DFT results

| formula | case | theory | remark | permeation energy barrier ΔE_perm (top of the easiest pathway through the glass, with the free gas as zero), median value for 5 cells [eV] | overall diffusion barrier along the optimal minimum-energy path (MEP) through the glass, referenced to the lowest-energy site (5-cell median) [eV] |
|---|---|---|---|---|---|
| amorphous SiO2 | one HF molecule | r2SCAN on r2SCAN+rVV10 geometries | not checked against measurements; a learned potential made the glass; in some cells a lower path may be missing, or one of the path's saddles is unconfirmed, so the barrier may be too low | 0.13 | 0.48 |